Crystal & Symmetry & Case & Theory & Result \\
\hline
InAl5N6 & P3m1 & +5.4% shear strain between [0001] and [11-20] & MACE-MPA-0 (machine-learned potential) & energy relative to the unstrained structure 7.580 meV/atom; shear stress component 3.963 GPa \\
FeO & I-4m2 & at 6 GPa & LDA & net spin moment 0.00 μ_B/atom \\
VSiC2 & P3m1 & - & LDA & density of states within about 0.2 eV of the Fermi energy 0.435 states/eV per atom \\
Mg2ZnO3 & P-3m1 & -1.2% biaxial strain in the (0001) plane & LDA & relative change in the (0001) interplanar spacing 0.674 % \\